First-principles data

HSE06 predicts that a lutetium-on-hafnium substitution next to a niobium-on-hafnium substitution in monoclinic HfO2 (charge +1, spin 1/2, about C1 symmetry, nucleus: O with 1 Nb at 1.89 Å, 1 Hf at 2.21 Å and 1 Lu at 2.21 Å, 2.85 Å from the atom with the most spin) has a ¹⁷O A-tensor eigenvalue of smallest magnitude of -0.79 MHz, an intermediate-magnitude principal value of the ¹⁷O hyperfine tensor of -1.12 MHz, a ¹⁷O A-tensor eigenvalue of largest magnitude of -13.5 MHz and a core-polarization contribution to the ¹⁷O isotropic hyperfine coupling constant of 3.42 MHz.